Computed values

| Formula | Symmetry | Method | Bulk modulus B_0 [GPa] |
|---|---|---|---|
| ThCr2Si2-type ScCo2Si2 | - | r2SCAN meta-GGA | 172 |
| Li3Mn2Al3O8 (lithium manganese aluminum oxide) | #166 | r²SCAN+U | 159 |